Simulation summary

compound & method & result \\
\hline
C hopping along Si⁰-Ge(for Si¹⁺)-O at a Si(110)/SiO2 interface, model D (entry 35: Si-Si 2.38 Å, Si-O-Si 140°) & HSE06 (CP2K, on a learned potential's structure) & defect formation energy relative to the atom in c-Si 1.02 eV; activation energy for migration 2.40 eV \\
As substituting for Si in plane 4 (site 1, 4 Si neighbors) at the a-Ti$_{0.50}$Si$_{0.50}$/Si interface, wide sample 10 & a tunnelling model on r2SCAN (VASP, relaxed) & log₁₀ of contact resistivity ρ$_c$ in Ω-cm² -9.41 \\
C for Si in plane 1 (site 1, with 1 Ti, 1 Ge and 3 Si as neighbours) at a contact of amorphous Ti0.50(Si,Ge)0.50 on Si0.5Ge0.5, sample 17 & HSE06 with spin–orbit coupling & ΔE$_{seg}$ (bulk reference) -0.633 eV; n-SBH change 0.236 eV \\
O$_2$/W(110) (θ$_O$ = 3/4 ML) & the mean of r2SCAN and BEEF-vdW & O$_2$ dissociation activation energy E$_a$ 0.00 eV; dissociative chemisorption energy ΔE$_{diss}$ of O$_2$ -7.14 eV; work function before O$_2$ adsorption 5.97 eV \\
Ga_Ge on the film side of the a-Ti$_{0.33}$(Si,Ge)0.67/Si$_{0.5}$Ge$_{0.5}$ contact (sample 3, site 6, neighbors: 3 Ti + 1 Ge + 2 Si) & DFT-r2SCAN & ΔV on dopant incorporation -0.616 Å^3; residual energy following removal of the dopant impurity 0.0011 eV; absolute residual ΔV after dopant removal 0.15 Å^3 \\
a Σ3(111) grain boundary in Mo with O in hole 2 & PET-MAD (a learned potential) & segregation energy per defect -2.37 eV; excess volume ΔV/A 0.387 angstrom \\
substitutional Se on the Si site (site 2, 5 Ti and 2 Ge neighbors) in the amorphous Ti$_{0.62}$(Si,Ge)0.38 contact film on Si$_{0.5}$Ge$_{0.5}$ (sample 1) & PET-MAD (a learned potential, unrelaxed) & ΔE$_{seg}$ (bulk reference) -2.39 eV \\
oxygen adlayer formed by exposing Au(111) to 300 langmuirs of O$_2$ at 600 K & PET-MAD (a learned potential) & incremental adsorption energy per atom for the last O atoms -0.804 eV; average oxygen chemisorption energy -0.861 eV \\
oxygen on a monolayer of Pt on Re on Ru(0001) at +6% strain & PET-MAD (a learned potential) & oxygen adsorption energy (θ = 1/4 ML) -1.62 eV; differential adsorption energy of oxygen on going from 1/4 to 1/2 monolayer -1.27 eV; incremental adsorption energy of O from 1/2 to 1 ML coverage -0.129 eV; perpendicular O vibrational frequency at 1/4 ML 389 cm⁻¹ \\
Al hopping along Si¹⁺-Si³⁺-O at a rough Si(001)/SiO2 interface (entry 5: Si-Si 2.34 Å, Si-O-Si 128°) with charge +2 & PET-MAD (a learned potential) & final-state energy relative to the initial state of the hop -1.47 eV; activation energy for migration 0.0786 eV \\
P-on-Si defect in atomic layer 3 (site 4, next to 4 Si atoms) of the Si/amorphous Ti$_{0.50}$Si$_{0.50}$ junction, sample 14 & a tunnelling model on r2SCAN (VASP, relaxed) & log₁₀ of contact resistivity ρ$_c$ in Ω-cm² -9.33 \\
Σ5(310) grain boundary in molybdenum with carbon segregated to interstitial site 1 & r2SCAN (our DFT code, on a learned potential's structure, coarse mesh) & segregation energy per defect -2.46 eV \\
Se_Si in the film at the a-Ti$_{0.50}$Si$_{0.50}$/Si interface (sample 23, site 10, neighbors: 7 Ti, 1 Si) & PET-MAD (a learned potential, unrelaxed) & ΔE$_{seg}$ (bulk reference) -2.10 eV \\
C substituting for Si in plane 4 (site 1, 4 Si neighbors) at the a-Ti$_{0.50}$Si$_{0.50}$/Si interface, wide sample 5 & r2SCAN (VASP, relaxed) & ΔE$_{seg}$ (bulk reference) -0.257 eV; n-SBH change 0.00977 eV; ΔV on dopant incorporation -15.4 Å^3 \\
Σ5(310) grain boundary in tungsten with carbon segregated to interstitial site 1 & PET-MAD (a learned potential) & segregation energy per defect -2.75 eV; grain boundary energy per unit area -0.619 J m-2; excess volume ΔV/A 0.424 angstrom \\
Ru(11-22) GB with S_i at site 2 & PET-MAD (a learned potential) & segregation energy per defect 0.747 eV; grain boundary energy per unit area 1.04 J m-2; excess volume ΔV/A 0.876 angstrom \\